Simulation summary

When the (112) surface of ZrIr (Pmma) is calculated with r2SCAN, the work function is 4.1 eV.